Calculated properties

- rearranged amorphous InGaZnO4 with OH, then modified by replacing OH with Cl (5.2 per nm²), recoil ejection of GaCl from the surface, kick along the outward normal to the group GaCl as a whole with ligands that it shared with its neighbours, which has 3 Ga-O and 1 Cl-In bonds to the surface and whose Ga lies 3.27 Å below the highest atom, 1.16 nm² cell at 0 K, one trajectory after a recoil of 15.49 eV: r2SCAN molecular dynamics (remark: a learned potential made the glass) force pulling the GaCl back (at 10.3 fs) 5.27 eV/Å, force pulling the GaCl back (at 20.8 fs) 6.44 eV/Å, force pulling the GaCl back (at 32.8 fs) 4.48 eV/Å, force pulling the GaCl back (at 46.3 fs) 2.51 eV/Å, force pulling the GaCl back (at 61.3 fs) 2.07 eV/Å, force pulling the GaCl back (at 79.3 fs) 2.06 eV/Å